First-principles data

1. LiNi2Si3 (I41/amd): DFT (PBE) a-axis length 3.564 angstrom, lattice parameter c 22.05 angstrom
2. Ru3Ir (Imm2, orthorhombic), +0.8% biaxial strain in the (100) plane: DFT (PBEsol) a-axis length 2.686 angstrom, lattice parameter b 8.608 angstrom, lattice parameter c 4.715 angstrom, density 15.09 g/cm^3, ⟨dNN⟩ 2.654 angstrom, shortest center-to-vertex distance in the Ru coordination polyhedron 2.652 angstrom